First-principles data

r2SCAN meta-GGA run on Pd2AgZn (No. 225), at 8 GPa finished: computed band gap Eg = 0.00 eV